[r2SCAN+rVV10] zincblende AlSb, W at an interstitial site (remark: the spin is unsure; a lower state may be missing): W local moment for q = -1 (PAW sphere) = 0.24 Bohr magnetons
[r2SCAN] ferroelectric TaLiO₃, substitutional W impurity at the Li site (remark: the spin is unsure): W local moment for q = +4 (PAW sphere) = 0.79 Bohr magnetons, W local moment for q = +3 (PAW sphere) = 1.57 Bohr magnetons, W local moment for q = +2 (PAW sphere) = 2.24 Bohr magnetons, W local moment for q = +1 (PAW sphere) = 1.59 Bohr magnetons
[r2SCAN] Al₃YN₄ (Cm), substitutional W impurity at the Al site, chemically ordered alloy, 2a site, 4 N neighbors, mean bond length 1.96 Å (remark: the spin is unsure): W local moment for q = -1 (PAW sphere) = 1.21 Bohr magnetons
[r2SCAN] ordered Sc₀.₁₂₅Al₀.₈₇₅N (Cm), substitutional W impurity at the Sc site, atomically ordered alloy (remark: the spin is unsure): W local moment for q = 0 (PAW sphere) = 1.94 Bohr magnetons
[r2SCAN] hafnon (HfSiO₄), W at an interstitial site (remark: the spin is unsure; a lower state may be missing): W local moment for q = +1 (PAW sphere) = 0.87 Bohr magnetons, W local moment for q = -1 (PAW sphere) = 0.80 Bohr magnetons
[r2SCAN] B₄C (Cm), W at an interstitial site (remark: the spin is unsure; a lower state may be missing): W local moment for q = +1 (PAW sphere) = 0.58 Bohr magnetons, W local moment for q = -1 (PAW sphere) = 0.28 Bohr magnetons, W local moment for q = -3 (PAW sphere) = 0.34 Bohr magnetons